With r2SCAN+U shifted to the HSE06 gap, we obtain for VBaOF₄ (Fdd2, no. 43) a direct absorption edge (α = 1 μm⁻¹) of 4.51 eV, a theoretical absorption threshold measured from the band-gap energy of 0.35 eV, a direct absorption edge (α = 10 μm⁻¹) of 6.72 eV, a direct contribution to the absorption coefficient at 589 nm of 0.00 per μm and an ideal solar conversion efficiency of a 0.5 micron thick PV cell without phonon-assisted absorption of 0.0 %.
With r2SCAN shifted to the HSE06 gap, we obtain for SrAl2O4 (P6122) a direct absorption edge (α = 1 μm⁻¹) of 6.43 eV, a theoretical absorption threshold measured from the band-gap energy of 0.76 eV, a direct absorption edge (α = 10 μm⁻¹) of 7.08 eV, a direct contribution to the absorption coefficient at 589 nm of 0.00 per μm and an ideal solar conversion efficiency of a 0.5 micron thick PV cell without phonon-assisted absorption of 0.0 %.